DFT results

With r2SCAN ΔSCF on r2SCAN+rVV10 geometries, we obtain for a C atom (bonded to 3 C and Ru; one of 2 alike) of intact adsorbed Ru(EtCp)2 on clean Ru(0001) (at a coverage of 0.99/nm²) (remark: not checked against measurements; at best metastable, as a reacted form is lower) an initial-state part of the C 1s shift (relative to C bonded to 3 C and Ru in gaseous Ru(EtCp)2, after adding the adsorbate-free surface's work function) of 2.06 eV.